First-principles data

formula; space group; theory; remark; formation energy from the elements [eV atom⁻¹]
hexagonal perovskite Ba5Ta4O15; -; DFT-LDA; doubtful: it includes the strain energy of another functional's geometry; -3.38
NbVRu2; P4/mmm; HSE06 hybrid DFT; doubtful: it includes the strain energy of another functional's geometry; -0.41